We ran r2SCAN meta-GGA on an O vacancy near an interface of the ZrO2/SiO2/Si(001) stack (0.4 Å into the amorphous SiO2 from interface 3, the second interface of SiO2 with ZrO2, at a site bonded to 1 Si + 2 Zr, Fermi level at the VBM of Si, against O2 molecules) (remark: one site in one model; not converged with the cell's size; not checked against measurements) and found that its E_f (q = +1) is 6.85 eV.
We ran r2SCAN with half a core hole on an O atom (neighbours Ga at 1.86 Å (which has 4 O), Ga at 1.88 Å (4 O), In at 2.08 Å (5 O); 1.87 Å from the defect) at an O vacancy (charge +2; the missing O was bonded to 3 In and 1 Ga; nearest metals Ga at 2.1 Å, In at 2.4 Å, In at 2.6 Å, Ga at 3.2 Å and In at 3.3 Å) in amorphous In-Ga-O with In:Ga = 2:1 (1 eV broadening, energy scale calibrated to ZnO's measured peak) (remark: such values missed their lab check; a learned potential made the glass) and found that its E_onset (O K-edge, σ = 0.25 Mb) is 532.58 eV, its centre of gravity of the oxygen K-edge X-ray absorption spectrum over 528–548 eV is 539.14 eV, its position of the 1st of 2 absorption peaks at the O K edge is 536.2 eV and its energy of the 2nd of 2 maxima in the oxygen K-edge X-ray absorption spectrum is 546.0 eV.
When a Zn atom (bonded to 3 O; to 4 O without the defect; 2.17 Å from the defect) at an O vacancy holding one H (charge +1; as H on metal; the missing O was bonded to 1 Ga and 3 Zn; nearest metals Zn at 1.8 Å, Zn at 1.8 Å, Zn at 2.2 Å, Ga at 2.7 Å and Zn at 3.3 Å) in amorphous multicomponent oxide with In, Ga and Zn cations in a mole ratio of 1:1:2 is calculated with LAK on r2SCAN geometries (remark: such values missed their lab check; a learned potential made the glass), the zinc-67 quadrupolar coupling C_Q is 45.9 MHz.
When a substitutional Ta impurity at the Al site in Al2AsSb [P-4m2, tetragonal] (an ordered alloy) is calculated with DD-RSH-CAM (remark: spin-orbit coupling matters here, and is left out; less sure for a partly filled d or f shell; a charge may not be stable), the (+/2+) level relative to the valence band maximum is 0.07 eV and the (+/2+) level's depth below the conduction band minimum is 1.35 eV.
We ran DD-PBE0 on HSE06 geometries on Ga on Hf's site next to W on Hf's site in HfZrO4 [Pc] (polar orthorhombic phase, Hf and Zr in alternate (001) planes, charge 0, spin 1/2, about C1 symmetry, nucleus: Hf with 7 O at 2.02 to 2.27 Å, 3.77 Å from the atom with the most spin) and found that its ∫(ρ↑ − ρ↓) dV over the atom's Voronoi cell is 0.003 electrons.
We ran optB88-vdW//rev-vdW-DF2 on the reaction 3 Ni(s) + SiH4(g) → Ni3Si(s) + 2 H2(g) (remark: not checked against measurements) and found that its reaction energy without zero-point or thermal corrections is -1.74 eV, its reaction Gibbs energy at 200 °C with all gaseous species at partial pressures of 1 bar is -2.27 eV, its reaction Gibbs energy at 300 °C with all gaseous species at partial pressures of 1 bar is -2.37 eV and its reaction Gibbs energy at 400 °C with all gaseous species at partial pressures of 1 bar is -2.48 eV.
We ran r2SCAN meta-GGA on As on Si's site near the interface of SiO2 on Si0.75Ge0.25(001) strained to Si (3.5 Å into the Si0.75Ge0.25 from interface 1) (remark: one site in one model; shallow levels aren't counted) and found that its charge state stable throughout the band gap of Si0.75Ge0.25 is 1 e.
When a bilayer of SnSSe (S-Sn-Se from the bottom) in AbC AbC stacking (sites lettered from the bottom, anions in capitals) is calculated with r2SCAN+rVV10 (remark: not checked against measurements), the out-of-plane potential difference (top minus bottom, in vacuum) is 525.7 mV and the net electron gain of the top layer from the bottom layer is 2.64 ×10¹² cm⁻².
When the bond-breaking step that turns adsorbed SiH2I into adsorbed SiH2 plus iodine adatom on Co/Si-terminated CoSi2(110) is calculated with harmonic transition-state theory on RPBE//rev-vdW-DF2, the log10(kf/s⁻¹) at 200 °C is 11.2, the log10(kf/s⁻¹) at 300 °C is 11.4, the log10(kf/s⁻¹) at 400 °C is 11.6 and the log10(k_rev/s⁻¹) at 300 °C, per site at unit coverages is 9.6.
When the Al–S complex (Al_Ge–S_Ge) in diamond-cubic Ge (net spin 0 μB at charge +1 and 1 μB at charge 0) is calculated with HSE06 hybrid DFT (remark: depends on the cell's size; from an extrapolated curve; such barriers missed their lab check, and real ones can be far lower), the electron capture barrier Eb (classical, CCD, initial charge state q = +1) is 0.36 eV.
We ran CCSD(T)//ωB97X-D3(BJ) on TiF4 + GeH4 → TiHF3 + GeH3F (gas-phase ligand exchange) (remark: not checked against measurements) and found that its ΔrH(298 K) is 143.6 kJ/mol.
When the band of the skeletal bend at CH bonded to two C and Rh (mixed with the skeletal bend at Rh bonded to two C and 9 Rh; bend of CH bonded to two C and Rh; the highest in wavenumber of 3 such; one mode per cell) at the reacting site after the step RuCp2 → Ru(C5H5)* + C5H5* on adsorbate-free Rh(111) (1.0 nm² cell) is calculated with r2SCAN+rVV10 (remark: such values missed their lab check in r2SCAN+rVV10; the product may have lower forms), the harmonic vibrational wavenumber ν̃ is 772 cm-1 and the harmonic frequency with H replaced by D is 719 cm-1.
We ran PBE0-D3(BJ)//ωB97X-D3(BJ) on gaseous VCl3(NHtBu) (name: (tert-butylamido)trichlorovanadium) (remark: not checked against measurements; the double hybrid and the other functionals disagree) and found that its vertical ionization potential is 8.60 eV.
When As on N's site next to interstitial Be in wurtzite GaN [P63mc] (charge +2, atom: Ga with 3 N at 1.89 to 2.02 Å, 1 As at 2.26 Å and 1 Be at 2.58 Å, 2.3 Å from the defect) is calculated with r2SCAN ΔSCF (remark: such values missed their lab check, which had only other elements), the Ga 2p core-electron binding energy shift (ΔCEBE) relative to the pristine lattice is 0.88 eV, the Ga 2p initial-state CLS vs. defect-free bulk is 1.16 eV and the core-hole screening component of the gallium 2p XPS chemical shift vs. the defect-free crystal is -0.28 eV.
When atomic I on I-precovered (5.2 nm⁻²) Ni/Si-terminated NiSi(111) (1.16 nm² cell) is calculated with optB88-vdW//rev-vdW-DF2 (remark: the same calculation in rev-vdW-DF2 missed its lab check on clean surfaces; the layer rearranges into a higher form than its reference, and a lower one may exist), the ΔE_ads (negative for stable adsorption) is -1.77 eV and the change in adsorption energy relative to the clean surface (positive = weaker binding) is 1.03 eV.
When a 3-atom Bi cluster on bare RuAl(110) (lowest flat-lying form) is calculated with DFT (PBEsol), the smallest Bi-Bi separation within the cluster is 3.38 Å, the minimum distance to surface Ru atoms is 2.64 Å, the cluster charge by Bader (QTAIM) partitioning is 0.25 e, the total Hirshfeld spin moment of the cluster is 0.0 μ_B and the adhesion energy relative to the free cluster frozen in its supported geometry (positive = bound) is 9.84 eV.